Simulation summary

We ran optB88-vdW//rev-vdW-DF2 on the dissociation of SiHN(C(CH3)(NCH3))(CH3)* into SiN(C(CH3)(NCH3))(CH3)* and H* on Ru(10-11) (remark: the same calculation in rev-vdW-DF2 missed its lab check; no saddle, as the path falls straight to the products) and found that its energy of the proposed path's top above the adsorbed reactant is 0.49 eV. We ran r2SCAN+rVV10//rev-vdW-DF2 on the reaction Ti(N(CH3)2)3(Cp)* → Ti(N(CH3)2)3* + (Cp)* on Al-terminated γ-TiAl(110) (remark: the same calculation in rev-vdW-DF2 missed its lab check; no saddle, and the path may rise further; the slab's lower magnetic state isn't used) and found that its energy of the proposed path's top above the adsorbed reactant is 0.67 eV and its energy of the proposed path's top relative to the gas-phase reactant is -0.47 eV. When the reaction NO* → N* + O* on Mo(110) is calculated with rev-vdW-DF2 (remark: this method missed its lab check; no saddle was found on the path), the energy of the proposed path's top above the adsorbed reactant is 0.00 eV. We ran RPBE//rev-vdW-DF2 on the reaction Ir(PF3)3* → Ir(PF3)2* + PF3* on Ir(111) (remark: no saddle, as the path falls straight to the products) and found that its energy of the proposed path's top above the adsorbed reactant is 0.19 eV. When H elimination from the CH3CH(CH2)CH3 ligand of Ru(CH3CH(CH2)CH3)Cl(CO)3* to give Ru(CH3C(CH2)CH3)Cl(CO)3* and H* on Al-terminated RuAl(100) is calculated with r2SCAN+rVV10//rev-vdW-DF2 (remark: the same calculation in rev-vdW-DF2 missed its lab check; the barrier may be too low, as DFT didn't follow the whole path; a much lower path may exist; no saddle was found on the path), the energy of the proposed path's top above the adsorbed reactant is 1.32 eV. When the reaction RhCp(CO)2* → Rh(CO)2* + (Cp)* on Rh(211) is calculated with rev-vdW-DF2 (remark: this method missed its lab check; a bond is so stretched that an adsorbate may be little more than its pieces; it probably has a faster way to split; no saddle was found on the path), the energy of the proposed path's top above the adsorbed reactant is 0.31 eV. We ran optB88-vdW//rev-vdW-DF2 on the reaction MoHCp2* → MoH(Cp)* + (Cp)* on Si-terminated hexagonal MoSi2(10-11) (remark: the same calculation in rev-vdW-DF2 missed its lab check; the surface itself rearranges; a stray imaginary mode, so a lower structure may lie near; no saddle was found on the path) and found that its energy of the proposed path's top above the adsorbed reactant is 0.11 eV. We ran r2SCAN+rVV10//rev-vdW-DF2 on the reaction CoCl2* → CoCl* + Cl* on Al/Co-terminated CoAl(110) (remark: the same calculation in rev-vdW-DF2 missed its lab check; the energy of spin polarization is rev-vdW-DF2's; may be off by tenths of an eV, from the treatment of spin; may be too high, as its change with spin is borrowed; it probably has a faster way to split; no saddle was found on the path; the slab's lower magnetic state isn't used) and found that its energy of the proposed path's top above the adsorbed reactant is 0.24 eV. We ran r2SCAN+rVV10//rev-vdW-DF2 on the reaction W((CH3)3CN)* → W* + (CH3)3CN* on Si-terminated tetragonal WSi2(112) (remark: the same calculation in rev-vdW-DF2 missed its lab check; no saddle was found on the path) and found that its energy of the proposed path's top above the adsorbed reactant is 1.33 eV. When the splitting of Al(C2H5)2(CH3O)* into Al(C2H5)(CH3O)* and C2H5* on the Al3Ta(110) surface with aluminum as the outermost layer is calculated with RPBE//rev-vdW-DF2 (remark: an earlier saddle may be higher; no saddle, and the path may rise further; the top lies below the separated reactants or products), the energy of the proposed path's top above the adsorbed reactant is -0.10 eV and the energy of the proposed path's top relative to the gas-phase reactant is -0.94 eV. We ran RPBE//rev-vdW-DF2 on the reaction AlCpCl* → AlCl* + (Cp)* on Al-terminated θ-CuAl2(001) (remark: no saddle was found on the path) and found that its energy of the proposed path's top above the adsorbed reactant is 0.41 eV.